First-principles data

## orthorhombic CoVScB6 [Pbam], (231)-oriented surface, spin-unpolarized
r2SCAN meta-GGA results
work function: 4.5 eV

## trigonal Mn2AgLaSr3O9 [P321]
r2SCAN meta-GGA results
elastic shear modulus: 61 GPa
elastic modulus (E): 157 GPa

## monoclinic CuBiO2 [C2/c]
r²SCAN+U results
calculated direct gap E_g^dir: 1.90 eV
calculated E_g^SOC: 1.46 eV

## monoclinic Se8S [P2/c], (100)-oriented surface
r²SCAN+rVV10 results
surface energy per unit area: 0.2 J m⁻²

## orthorhombic VNb2O4 [Pnnm]
r²SCAN+U results
calculated direct gap E_g^dir: 1.07 eV

## monoclinic TaMg2Cu3O6 [C2/m]
r²SCAN+U results
formation energy from the elements: -2.2 eV per atom

## cubic SnSe [P213]
r2SCAN meta-GGA results
calculated bandgap: 0.7 eV
measured: SnSe (phase not stated): band gap = 0.9 eV (indirect, bulk)

## orthorhombic Cd3MgSb8 [C222]
r²SCAN+rVV10 results
volume per atom: 31 Å³/atom

## AgScS2 [P3m1]
r²SCAN+rVV10 results
K_0: 78 GPa

## rhombohedral GaGe2AsTe6 [R3], temperature: 600, bands: hse06, carriers: holes, doping: 19
r²SCAN's bands fitted to HSE06's (with spin-orbit coupling) results
band-gap energy of the bands employed, from HSE06 with spin-orbit coupling (SOC): 0.67 eV

## Li2Zn3Ge3O4N4 [P2221]
HSE06 hybrid DFT results
calculated direct gap E_g^dir: 3.56 eV
theoretical density: 5.15 g/cc
formation energy ΔE_cp relative to the most competing phases: 23 meV per atom

## tetragonal AlMnSi [P4/mmm]
r²SCAN+rVV10 results
K_0: 192 GPa